Calculated properties

TiNi4P2 (P42/mnm), As_P defect, 1/8 substitution by DFT (PBEsol) → density of states within about 0.4 eV of the Fermi energy 0.759 states/eV per atom
In8As3Sb5 (P-1) by DFT-LDA → density of states within about 0.4 eV of the Fermi energy 0.547 states/eV per atom
IrCo11 (P-6m2) by DFT (PBEsol) → density of states within about 0.4 eV of the Fermi energy 1.040 states/eV per atom, electron spin polarization in an energy window around EF -35.75 %, Hill-averaged shear modulus GH 124.2 GPa, polycrystalline Young's modulus (Hill) 319.1 GPa, elastic tensor component C11 436.6 GPa, elastic tensor component C12 195.7 GPa
La3Y2ScTe6 (C2/m), neutral Y vacancy, 36-atom cell by HSE06 hybrid DFT → density of states within about 0.4 eV of the Fermi energy 0.502 states/eV per atom
Zr2CrZn (P4/mmm), Fe_Cr defect, 1/8 substitution by DFT (PBEsol) → density of states within about 0.4 eV of the Fermi energy 1.028 states/eV per atom, electron spin polarization in an energy window around EF -12.48 %, net μ_spin per cell 3.265 μB, maximum spin magnetic moment on a single atom 0.706 μB
TaWMo2N4 (P-3m1), neutral H interstitial, 32-atom cell by rMS-RPBEl → density of states within about 0.4 eV of the Fermi energy 0.345 states/eV per atom
Pd7Ag (Fm-3m), neutral He interstitial, 32-atom cell by r2SCAN meta-GGA → density of states within about 0.4 eV of the Fermi energy 1.279 states/eV per atom
YCu4Ga6 (P-6m2), Si substituting for Ga (12-fold site), 5.56% Si by r2SCAN+SOC → density of states within about 0.4 eV of the Fermi energy 0.298 states/eV per atom